Simulation summary

With ωB97M-V//ωB97X-D3(BJ), we obtain for the gas-phase dissociation BF3(NCMe)⁺ (in loosely held pieces) → BF3⁺ + MeCN (NCMe: acetonitrile) (remark: not checked against measurements; unsure, as CCSD(T) disagrees) a dissociation energy D_0 of 3.61 eV.

Calculations on one NH3 molecule in non-crystalline Si4O5N2 with transition-state theory on r²SCAN+rVV10 (remark: not checked against measurements; a learned potential made the glass; may hold only below about 10^-3 Pa; uncertain by an order of magnitude or more; a real film may be far more permeable; in some cells a lower path may be missing, or one of the path's saddles is unconfirmed, so the barrier may be too low) yield a log10 P (P in mol m⁻¹ s⁻¹ Pa⁻¹, dilute gas, 25 °C, median of 5 cells) of -33.5.